First-principles data

Q: What does v2-sregTM give for a sheet of TiSn2S6 in P-31m (1 layer)?
A: The electron affinity is 6.20 eV.

Task: estimate the HSE06+D3 result for a sheet of In2SeS in P63mc (2 layers).
Answer: electron affinity 4.24 eV

Q: What does HISS give for the (11-20) surface of KZnP in P63/mmc (4.0 Å film)?
A: The electron affinity is 1.25 eV.

Task: estimate the revTPSS result for a neutral Mg-on-Si antisite in a sheet of MgSnSi2O6 (30-atom cell) (remark: doubtful).
Answer: electron affinity 4.09 eV

Q: What does DFT-r2SCAN give for a Cd2HgS3(010) slab in Cmc21 (film 10.8 angstroms in thickness)?
A: The electron affinity is 4.56 eV.

Task: estimate the TASK result for a CaAlSiH(11-20) slab in P3m1 (film 8.2 angstroms in thickness).
Answer: electron affinity 2.98 eV

Task: estimate the DFT-r2SCAN result for the (110) surface of GaAlAsSb in Pmc21 (14.4 Å film).
Answer: electron affinity 3.92 eV

Q: What does DFT-HSE06 give for an Y2CrMnO6(010) slab in P21/c (film 5.6 angstroms in thickness) (remark: not the ground state)?
A: The electron affinity is 2.91 eV.

Task: estimate the HISS result for a RbBS3(001) slab in P21/c (film 11.2 angstroms in thickness).
Answer: electron affinity 2.06 eV

Task: estimate the DFT-HSE06 result for the (010) surface plane of strontium iodide (SrI2) in Pbca (film 15.2 angstroms in thickness).
Answer: electron affinity 2.57 eV

Task: estimate the r2SCAN+D4 result for a two-dimensional (2D) nanosheet of InGaSe2 in Pmma (2L).
Answer: electron affinity 4.15 eV

Task: estimate the DFT-PBEsol result for a GdBiO4(001) slab in P21/c (film 7.7 angstroms in thickness).
Answer: electron affinity 5.44 eV

Q: What does DFT-r2SCAN give for a MnSbS2Cl(010) slab in Pnma (film 3.8 angstroms in thickness) (remark: not the ground state)?
A: The electron affinity is 3.95 eV.

Task: estimate the DFT (LDA) result for the (100) surface of MgCd4Se5 in I-4 (19.1 Å film).
Answer: electron affinity 5.34 eV

Q: What does DFT-r2SCAN give for a LaCuO3(010) slab in Pbcm (film 19.0 angstroms in thickness)?
A: The electron affinity is 4.05 eV.

Task: estimate the DFT-PBEsol result for the (11-20) surface of MgCd2Se2Te in P3m1 (8.7 Å film).
Answer: electron affinity 4.01 eV